Simulation summary

Q: What does r2SCAN meta-GGA give for a cubic BaSrNdSbO<sub>6</sub>(100) slab (#216)?
A: The γ<sub>surf</sub> is 1.06 J/m^2.

Task: estimate the r²SCANh result for monoclinic yttrium gallium selenide (Y<sub>5</sub>GaSe<sub>5</sub>) (#12).
Answer: heat of formation -1.95 eV atom⁻¹

Task: estimate the HSE06 hybrid DFT result for tetragonal zinc beryllium telluride (ZnBeTe<sub>2</sub>) (#122).
Answer: computed bandgap 2.78 eV

Task: estimate the r2SCAN meta-GGA result for hexagonal Tb-Nb-Sn compound TbNb<sub>6</sub>Sn<sub>6</sub> (#191).
Answer: crystallographic density D<sub>x</sub> 8.53 g cm⁻³, E<sub>hull</sub> (compound itself excluded from the hull) -21 meV/atom and total DOS at the Fermi energy 0.17 per eV per atom

Task: estimate the r2SCAN meta-GGA result for rhombohedral calcium titanium selenide (CaTiSe<sub>2</sub>) (#166).
Answer: atomic volume 22.4 Å³ per atom

Q: What does RPBE give for the (31-1) surface of Hf4BN2 (C2/m) (slab: large)?
A: The E<sub>ads</sub>(H) from RPBE is -0.65 eV.

Task: estimate the r2SCAN meta-GGA result for interstitial He in Y2Ru2Si2C (C2/m).
Answer: change in total magnetic moment of the cell on adding one He atom 0.00 μB

Q: What does G0W0@r²SCAN give for scheelite-type NaTcO4 (I41/a) (atoms: as cut, against: water)?
A: The computed G₀W₀ quasiparticle band gap is 5.31 eV.

Task: estimate the r2SCAN meta-GGA result for monoclinic Ge(TeO<sub>3</sub>)<sub>2</sub> (#14).
Answer: total (electronic + ionic) dielectric constant ε<sub>0</sub> for screening of a point charge 8.3

Q: What does G0W0@r²SCAN (with r²SCAN's spin-orbit coupling added) give for triclinic Zr<sub>7</sub>O<sub>11</sub>N<sub>2</sub> (#1)?
A: The computed spin-orbit-corrected G0W0 minimum direct gap is 4.84 eV and the computed offset of the smallest direct gap above the band gap in G0W0 with SOC is 0.04 eV.

Task: estimate the DD-r²SCANH result for orthorhombic magnesium orthovanadate (#64).
Answer: E<sub>g</sub>^dir − E<sub>g</sub> (DD-r2SCANH) 0.02 eV

Q: What does vdW-DF-cx give for trigonal hafnium ditelluride (#164)?
A: The computed bandgap is 0.00 eV.

Task: estimate the HSE06 hybrid DFT result for orthorhombic calcium cadmium oxide (CaCd<sub>3</sub>O<sub>4</sub>) (#65) (remark: or more).
Answer: minimum vertical separation between the two lowest conduction bands near the CBM (HSE06) 3 eV

Q: What does HSE06 hybrid DFT give for cubic Co<sub>17</sub>Ge<sub>7</sub>O<sub>32</sub> (#215) (remark: the magnetic order is undecided)?
A: The maximum local magnetic moment is 3.01 μB and the saturation magnetization is 0.75 T.

Q: What does GGA-PBEsol give for the (10-10) face of rhombohedral zirconium nitride (Zr<sub>3</sub>N<sub>2</sub>) (#167)?
A: The γ<sub>surf</sub> is 2.45 J/m^2.

Q: What does r2SCAN meta-GGA give for a rhombohedral Y<sub>2</sub>AsS(10-14) slab (#166)?
A: The r²SCAN adsorption energy E<sub>ads</sub> of molecularly adsorbed NH<sub>3</sub> is -0.94 eV.

Task: estimate the r2SCAN meta-GGA result for monoclinic calcium molybdenum oxide (Ca<sub>2</sub>MoO<sub>5</sub>) (#5).
Answer: computed bandgap 3.32 eV

Task: estimate the HSE06 hybrid DFT result for rhombohedral CdIn<sub>4</sub>P<sub>4</sub>Se (#160).
Answer: computed direct gap E<sub>g</sub>^dir 1.25 eV and computed E<sub>g</sub>^SOC 1.21 eV

Q: What does HSE06 hybrid DFT give for orthorhombic indium aluminum nitride (InAl<sub>2</sub>N<sub>3</sub>) (#36)?
A: The computed direct gap E<sub>g</sub>^dir is 3.51 eV and the computed E<sub>g</sub>^SOC is 3.51 eV.

Q: What does r2SCAN meta-GGA give for the (100) surface of Ta2NbRh3 (Pmma)?
A: The WF is 4.47 eV.

Q: What does r²SCAN+rVV10 give for half-Heusler NbCoSn?
A: The heat of formation is -0.31 eV atom⁻¹.

Task: estimate the r²SCAN, harmonic result for rhombohedral calcium hafnium nitride (CaHfN<sub>2</sub>) (#166).
Answer: r2SCAN-calculated lowest optical vibrational frequency at Γ (minus sign for imaginary modes) 129 cm-1, r2SCAN maximum zone-center phonon frequency without the nonanalytic correction 633 cm-1, lowest r2SCAN phonon frequency at zone-boundary points q = G/2 (negative if imaginary) 63 cm-1, largest-magnitude imaginary frequency in the r2SCAN phonon spectrum (shown as negative, 0 if none) 0 cm-1, max. phonon freq. (r2SCAN) 650 cm-1 and mean phonon wavenumber at the r²SCAN level 333 cm-1

Task: estimate the the study of adsorption in HSE06+D4 (starting from r²SCAN's structures) result for the (130) surface of Sr2BeP2 (Cmc21).
Answer: E<sub>ads</sub>(O) from HSE06+D4 -0.76 eV, E<sub>ads</sub>(S) from HSE06+D4 -1.34 eV and E<sub>ads</sub>(O) − E<sub>ads</sub>(S) (HSE06+D4) 0.575 eV

Q: What does r2SCAN meta-GGA give for hexagonal ordered In<sub>0.5</sub>Ga<sub>0.5</sub>Te<sub>0.5</sub>Se<sub>0.5</sub> (#187)?
A: The magnetic moment per atom is 0.00 Bohr magnetons per atom.